Calculated properties

Ag6Cd3Sb4Se9S3 [R3] / r2SCANh / ΔH_f: -0.37 eV atom⁻¹